Computed values

DFT (r2SCAN) predicts that monoclinic TiZrI5Br (No. 8) (remark: doubtful: the k-mesh, or the interpolation on it, may be too coarse) has a largest spin moment on one atom of 0.832 μB.